{"compound": "freestanding HfO2 membrane with (001) faces and 6 cation layers, derived from the polar oIII polymorph (Pca2_1)", "system": "polar axis c, 1×2 cell, with 2 × (OH⁻ added on the positive face and H⁺ added on the negative face), doped with 2 Sc for Hf and 1 O vacancy per 52 Å² cell, dopants in the middle layers", "method": "LDA on r2SCAN+rVV10 geometries", "remark": "not checked against measurements", "solution energy (taking up bixbyite Sc2O3 and giving off monoclinic HfO2) [eV per Sc]": 0.111}